Simulation summary

Q: What does DFT (r2SCAN) give for the substitutional-interstitial Ru-B pair (Ru on the Cu site) in copper (Cu) in Fm-3m (108-site supercell, pair separation 1.91 Å, 4 common host neighbors, B coordinated by 5 Cu)?
A: The closest B-Cu contact is 1.93 angstrom.